DFT results

When neutral antisite Rh on the Ti sublattice in Ti6Rh7Al16 [Fm-3m] (calculated in a cell of 29 atoms) is calculated with HSE06 hybrid DFT, the D(E) averaged from about 0.4 eV below to about 0.4 eV above EF is 0.304 states/eV per atom. We ran DFT-LDA on CrCuAl [P4/nmm] and found that its D(E) averaged from about 0.4 eV below to about 0.4 eV above EF is 0.471 states/eV per atom. When a neutral N interstitial in MgZr3N [Cmcm] (30-atom cell) is calculated with r2SCAN meta-GGA, the D(E) averaged from about 0.4 eV below to about 0.4 eV above EF is 0.568 states/eV per atom. We ran optB88-vdW on a substitutional Ti impurity at the Zr site in HfZr2NbN4 [P4/mmm] (1 of 8 replaced) and found that its D(E) averaged from about 0.4 eV below to about 0.4 eV above EF is 0.341 states/eV per atom. When a neutral Ca interstitial in Ca5InGa2 [Fmmm] (32-atom cell) is calculated with BEEF-vdW, the D(E) averaged from about 0.4 eV below to about 0.4 eV above EF is 0.752 states/eV per atom. When a substitutional Y impurity at the La site in LaNi2In [P6_3/mmc] (1 of 8 replaced) is calculated with r2SCAN meta-GGA, the D(E) averaged from about 0.4 eV below to about 0.4 eV above EF is 0.661 states/eV per atom. We ran r2SCAN meta-GGA on a neutral vacancy on the Se sublattice (next to 3 Mn and 1 V) in MnVSe3 [Pm] (calculated in a cell of 30 atoms) (remark: doubtful: the cells may be in different spin or electronic states, so their differences needn't come from the stated change) and found that its D(E) averaged from about 0.4 eV below to about 0.4 eV above EF is 0.448 states/eV per atom and its total spin magnetic moment of the cell is 0.009 Bohr magnetons. We ran HSE06 hybrid DFT on a neutral S-on-Bi antisite in Ta3Bi2S6 [P63/mcm] (44-atom cell) and found that its D(E) averaged from about 0.4 eV below to about 0.4 eV above EF is 0.264 states/eV per atom. We ran GGA-PBEsol on Sc substituting for Y in MgYAu4Zn2 [R-3m] (1 in 4) and found that its D(E) averaged from about 0.4 eV below to about 0.4 eV above EF is 0.345 states/eV per atom. We ran HSE06 hybrid DFT on a neutral vacancy on the Hf sublattice (14-fold site) in Hf6BGe2 [P31m] (calculated in a cell of 27 atoms) and found that its D(E) averaged from about 0.4 eV below to about 0.4 eV above EF is 0.506 states/eV per atom. We ran GGA-PBEsol on a substitutional Ge impurity at the Se site in PdSe [P4_2/m] (1 of 16 replaced) and found that its D(E) averaged from about 0.4 eV below to about 0.4 eV above EF is 0.320 states/eV per atom. When a substitutional Mg impurity at the Hf site in HfSe3 [P2_1/m] (1 of 8 replaced) is calculated with rVV10, the D(E) averaged from about 0.4 eV below to about 0.4 eV above EF is 0.317 states/eV per atom. When Pb substituting for Ga (site 1 of 2) in MgScGa6 [P4/mmm] (1 in 24) is calculated with HSE03, the D(E) averaged from about 0.4 eV below to about 0.4 eV above EF is 0.364 states/eV per atom. When Fe4Pt5Pd [P4/mmm] is calculated with vdW-DF-cx, the D(E) averaged from about 0.4 eV below to about 0.4 eV above EF is 0.877 states/eV per atom, the spin polarisation in the vicinity of the Fermi level is -27.27 % and the largest local magnetic moment (spin contribution) is 2.998 Bohr magnetons. We ran GGA-PBEsol on a neutral vacancy on the Cr sublattice in Zr2Ti2CrN5 [I4/mmm] (calculated in a cell of 50 atoms) and found that its D(E) averaged from about 0.4 eV below to about 0.4 eV above EF is 0.357 states/eV per atom, its spin polarisation in the vicinity of the Fermi level is -1.98 %, its total spin magnetic moment of the cell is 9.598 Bohr magnetons and its largest local magnetic moment (spin contribution) is 2.088 Bohr magnetons. When a substitutional Sn impurity at the Al site in Zr5AlPb2 [C2/c] (1 of 4 replaced) is calculated with GGA-PBEsol, the D(E) averaged from about 0.4 eV below to about 0.4 eV above EF is 0.930 states/eV per atom. We ran r2SCAN meta-GGA on a substitutional In impurity at the Nb site (7-fold site) in Nb3B4 [C2/m] (1 of 15 replaced) and found that its D(E) averaged from about 0.4 eV below to about 0.4 eV above EF is 0.261 states/eV per atom. When a neutral Al vacancy (next to 4 Al, 4 Ta and 4 Ti) in Ti2TaAl3 [Cmmm] (36-atom cell) is calculated with optPBE-vdW, the D(E) averaged from about 0.4 eV below to about 0.4 eV above EF is 0.721 states/eV per atom. When a neutral C interstitial in Ta2V2CN3 [P3m1] (32-atom cell) is calculated with GGA-PBEsol, the D(E) averaged from about 0.4 eV below to about 0.4 eV above EF is 0.562 states/eV per atom. We ran HSE06 hybrid DFT on a substitutional Zr impurity at the Hf site in Hf2Zn [I4/mmm] (1 of 18 replaced) and found that its D(E) averaged from about 0.4 eV below to about 0.4 eV above EF is 0.509 states/eV per atom. When HfTaSe2Te2 [C2/m] is calculated with optB88-vdW, the D(E) averaged from about 0.4 eV below to about 0.4 eV above EF is 0.470 states/eV per atom. We ran AM05 on a neutral vacancy on the B sublattice in Pd6Ag2B [Fm-3m] (calculated in a cell of 36 atoms) (remark: doubtful) and found that its D(E) averaged from about 0.4 eV below to about 0.4 eV above EF is 0.752 states/eV per atom. We ran HISS on a neutral Ca-on-Hf antisite in CaHfCu4Al2 [P-6m2] (32-atom cell) and found that its D(E) averaged from about 0.4 eV below to about 0.4 eV above EF is 0.328 states/eV per atom. When a substitutional B impurity at the P site in ScZr2P [Cmcm] (1 of 6 replaced) is calculated with GGA-PBEsol, the D(E) averaged from about 0.4 eV below to about 0.4 eV above EF is 0.874 states/eV per atom.